Computed values

* Ru(acac) adsorbed on Ru/Si-terminated CsCl-type RuSi(110), acac: acetylacetonate: rev-vdW-DF2 net Bader charge on the adsorbate -0.43 e, work function change on adsorption (one adsorbate per 0.97 nm²) -1.32 eV, highest harmonic wavenumber of the adsorbate 3112 cm-1